{"formula": "H/Si(001)-(2×1)", "case": "band of the bend of SiH bonded to three Si (2 modes per cell) at the reacting site before the step BH3(g) + H* → BH2* + H2(g) (at a surface Ge atom next to Si), slab model with a cell area of 2.4 nm²", "xc": "r²SCAN+rVV10", "harmonic freq. (intensity-weighted avg.) [cm-1]": 619, "vibrational wavenumber in the harmonic approximation with hydrogen exchanged for deuterium [cm-1]": 459}
{"formula": "amorphous SiO₂ surface with 4.1 OH groups per nm²", "case": "band of the wag of CH2 bonded to two C (one mode per cell) at the reacting site after the step O-H* + Si(nPr)Cl3 → O-Si(nPr)Cl2* + HCl, slab model with a cell area of 1.5 nm²", "xc": "r²SCAN+rVV10", "remark": "such values missed their lab check in r2SCAN+rVV10; one small patch, and a learned potential made the glass; the product may have lower forms", "wave number (harmonic) [cm-1]": 1357}